Computed values

According to r2SCAN meta-GGA, triclinic TaK3Se6 (P1, no. 1) has a calculated density of 3.93 g cm⁻³, a signed distance to the hull of all other phases (positive above) of 30 meV per atom and a cohesive energy per atom of 3.59 eV per atom.